1. Zr3Pt12Al (P4/mmm): DFT-r2SCAN V/N 15.9 Å³/atom
2. Y<sub>2</sub>SbTe (No. 166): r2SCAN+rVV10 elastic tensor component C<sub>11</sub> 116 GPa, elastic tensor component C<sub>12</sub> 33.8 GPa, elastic tensor component C<sub>13</sub> 49.2 GPa, elastic tensor component C<sub>33</sub> 95.5 GPa, elastic tensor component C<sub>44</sub> 56.7 GPa, elastic tensor component C<sub>14</sub> 22.8 GPa